{"compound": "O₂ on pristine rutile-type SnO₂(110)", "system": "molecular adsorbate, areal density 0.78 nm⁻²", "method": "r2SCAN+rVV10", "shortest adsorbate–surface O–Sn distance [Å]": 2.55, "largest change in d(O–O) from the free to the adsorbed molecule [Å]": 0.004}